Simulation summary

Calculations on interstitial F in L-SbOF [Pnma] (in the growth that favours it most) with r²SCAN+rVV10 with HSE06 band edges yield a formation energy with Fermi level in mid gap of 0.34 eV.